formula & symmetry & system & theory & remark & result \\
\hline
amorphous InGaZnO₄ & - & In atom (with a share of the trapped electrons; neighbours O at 2.11, 2.27, 2.32, 2.40 and 2.44 Å; nearest metal Ga at 2.65 Å; 2.29 Å from the defect) at an O vacancy holding one H (charge -1; as H on metal; the missing O was bonded to 3 In and 1 Ga; nearest metals Ga at 2.0 Å, Ga at 2.2 Å, In at 2.3 Å, In at 2.3 Å and In at 2.9 Å) & HSE06 ΔSCF on r2SCAN geometries & not checked against measurements; a learned potential made the glass; metals trap two of the electrons, and in HSE06 such forms are almost never as stable as charge +1; includes a lasting rearrangement of the glass; without the cell's charged background, about 0.2 eV higher per unit of positive charge & ΔBE(In 3d) relative to the In mean in the defect-free film -0.32 eV \\
amorphous In-Ga oxide (In:Ga = 2:1) & - & metal with a share of the trapped electrons at an O vacancy holding one H (charge -1; with two electrons trapped on metals) & LAK ΔSCF on r2SCAN geometries & not checked against measurements; a learned potential made the glass; without the cell's charged background, about 0.2 eV higher per unit of positive charge; some sites may ionize in a larger cell; most sites are probably less stable than at charge +1 & site-averaged In 3d CLS (5 In sites, site BE minus mean In BE in the defect-free film) -0.35 eV; ΔE_B(In 3d) relative to the In average in the defect-free film (minimum of 5 In sites) -0.67 eV; highest In 3d core-level shift among 5 In sites, relative to the mean In 3d binding energy of the defect-free film -0.13 eV \\
amorphous In-Ga-Zn oxide (In:Ga:Zn = 3:2:1) & - & random atom, defect-free & LAK ΔSCF on r2SCAN geometries & not checked against measurements; a learned potential made the glass & maximum ΔE_B(In 3d) over 4 sites, referenced to the mean for In in the defect-free film 0.29 eV; 1σ spread of the In 3d core-level binding-energy shift over 4 sites 0.19 eV; O 1s BE shift vs. the defect-free film's O mean (average of 16 sites) -0.23 eV; XPS binding-energy shift of O 1s from the oxygen average in the defect-free film (lowest value among 16 sites) -0.77 eV; maximum ΔE_B(O 1s) over 16 sites, referenced to the mean for O in the defect-free film 0.26 eV; 1σ spread of the O 1s core-level binding-energy shift over 16 sites 0.33 eV \\
amorphous SiO₂/amorphous InGaZnO₄ heterostructure & - & In atom (bonded to 5 O at 2.00 to 2.34 Å; 3.4 Å from the defect's centre; 0.6 Å into the amorphous SiO2 from the interface) at an O vacancy (charge +2; 1.3 Å into the amorphous InGaZnO4 from the interface) in a stack & r2SCAN ΔSCF on HSE06 geometries & atoms' shifts narrowly missed their lab check; one small model of the interface; includes a wider rearrangement of the stack; atoms move off their sites; not converged with the cell's size & In 3d CLS vs. the same atom with the defect absent 1.37 eV \\
amorphous In-Ga-Zn oxide (In:Ga:Zn = 1:3:6) & - & In atom (with a share of the trapped electrons; neighbours O at 2.07, 2.14 and 2.23 Å; nearest metal Zn at 2.59 Å; 2.91 Å from the defect) at interstitial H (charge -1; as a hydroxyl; nearest metals Zn at 2.4 Å, Zn at 2.7 Å, In at 2.7 Å, In at 2.7 Å and In at 2.8 Å) & r2SCAN ΔSCF & not checked against measurements; a learned potential made the glass; metals trap two of the electrons, and in HSE06 such forms are almost never as stable as charge +1; includes a lasting rearrangement of the glass; without the cell's charged background, about 0.2 eV higher per unit of positive charge & ΔBE(In 3d) relative to the In mean in the defect-free film -0.02 eV \\
amorphous oxide of In and Ga in the atomic ratio 3:1 & - & In atom (neighbours O at 2.06, 2.11, 2.16, 2.25 and 2.32 Å; H at 1.89 Å; nearest metal In at 3.26 Å; 1.89 Å from the defect) at interstitial H (charge -1; as H on metal; nearest metals In at 1.9 Å, In at 2.0 Å, Ga at 3.0 Å, In at 3.1 Å and In at 3.4 Å) & HSE06 ΔSCF on r2SCAN geometries & not checked against measurements; a learned potential made the glass; usually not the lowest form at this charge; includes a lasting rearrangement of the glass; without the cell's charged background, about 0.2 eV higher per unit of positive charge & ΔBE(In 3d) relative to the In mean in the defect-free film -0.53 eV \\
amorphous InGaZnO_x (In/Ga/Zn molar ratio 5/1/6) & - & In atom (neighbours O at 2.11, 2.18, 2.24, 2.25 and 2.29 Å; H at 1.87 Å; nearest metal In at 3.07 Å; 1.87 Å from the defect) at an O vacancy holding two H (charge +2; as one H on metal and a hydroxyl; the missing O was bonded to 3 In; nearest metals In at 2.0 Å, In at 2.3 Å, In at 2.6 Å, In at 2.9 Å and In at 3.3 Å) & HSE06 ΔSCF on r2SCAN geometries & not checked against measurements; a learned potential made the glass; without the cell's charged background, about 0.2 eV higher per unit of positive charge & ΔBE(In 3d) relative to the In mean in the defect-free film 0.11 eV \\
amorphous InGaZnO_x (In/Ga/Zn molar ratio 4/1/1) & - & In atom (neighbours O at 2.05, 2.05, 2.23 and 2.32 Å; H at 1.86 Å; nearest metal In at 3.14 Å; 1.86 Å from the defect) at an O vacancy holding two H (charge +2; as one H on metal and a hydroxyl; the missing O was bonded to 4 In; nearest metals In at 2.1 Å, In at 2.2 Å, In at 2.3 Å, In at 2.7 Å and In at 3.6 Å) & LAK ΔSCF on r2SCAN geometries & not checked against measurements; a learned potential made the glass; includes a lasting rearrangement of the glass; without the cell's charged background, about 0.2 eV higher per unit of positive charge & ΔBE(In 3d) relative to the In mean in the defect-free film 0.47 eV \\
amorphous InGaZnO_x (In/Ga/Zn molar ratio 1/3/2) & - & In atom (with a share of the trapped electrons; neighbours O at 2.11, 2.19 and 2.33 Å; nearest metal Ga at 2.99 Å; 2.05 Å from the defect) at an O vacancy holding one H (charge -1; as H on metal; the missing O was bonded to 2 In and 1 Ga; nearest metals Ga at 1.8 Å, In at 1.8 Å, In at 2.0 Å, Ga at 3.2 Å and Ga at 3.2 Å) & HSE06 ΔSCF on r2SCAN geometries & not checked against measurements; a learned potential made the glass; it may ionize in a larger cell; metals trap two of the electrons, and in HSE06 such forms are almost never as stable as charge +1; without the cell's charged background, about 0.2 eV higher per unit of positive charge & ΔBE(In 3d) relative to the In mean in the defect-free film -1.10 eV \\
amorphous Al2O3 on amorphous In3GaZn2O8 & - & In atom (bonded to 5 O at 2.05 to 2.40 Å; 3.2 Å from the defect's centre; 5.5 Å into the amorphous In3GaZn2O8 from the interface) at an O vacancy (charge +2; 2.8 Å into the amorphous In3GaZn2O8 from the interface) in a stack & r2SCAN ΔSCF on HSE06 geometries & atoms' shifts narrowly missed their lab check; one small model of the interface; includes a wider rearrangement of the stack; atoms move off their sites & In 3d binding energy shift relative to the average inside the defect-free amorphous In₃GaZn₂O₈ 0.49 eV \\
amorphous InGaZnO_x (In/Ga/Zn molar ratio 3/1/1) & - & In atom (neighbours O at 2.10, 2.12, 2.13, 2.20 and 2.23 Å; nearest metal Zn at 2.87 Å; 2.47 Å from the defect) at interstitial H (charge +1; as a hydroxyl; nearest metals In at 2.5 Å, Zn at 2.6 Å, In at 2.8 Å, In at 2.8 Å and Zn at 2.8 Å) & LAK ΔSCF on r2SCAN geometries & not checked against measurements; a learned potential made the glass; includes a lasting rearrangement of the glass; without the cell's charged background, about 0.2 eV higher per unit of positive charge & ΔBE(In 3d) relative to the In mean in the defect-free film 0.32 eV \\
bixbyite diindium trioxide & Ia-3 & O interstitial (Oᵢ), charge +2, atom: In with 5 O at 2.06 to 2.20 Å, 4.3 Å from the defect & r2SCAN ΔSCF & such values missed their lab check, which had only other elements & In 3d core-level shift relative to the same site in the perfect crystal 0.92 eV; ΔE_B(In 3d) relative to the perfect-crystal In site average 0.93 eV; In 3d initial-state CLS vs. the equivalent site in defect-free bulk 0.96 eV; core-hole screening component of the indium 3d XPS chemical shift vs. the same crystallographic site in the defect-free crystal -0.04 eV \\